DFT results

K2WF7 (P1, No. 1), element: K by r2SCAN+U => average K binding energy at interstitial sites 3.18 eV/atom, average K intercalation voltage 3.18 V, volume expansion upon K insertion 0.9 %, potassium uptake in atoms per formula unit 1, energy of the K-filled structure relative to competing phases -44 meV per atom